According to SevenNet-l3i5 (machine-learned potential), LiNb4O5F (space group P4/mmm) has a V/N of 13 Å³ per atom. At the GGA-PBE level, the Ti-W-Al compound Ti3W9Al4 (space group C2) shows a density of states N(E) averaged over approximately EF ± 0.4 eV of 0.724 states/eV per atom.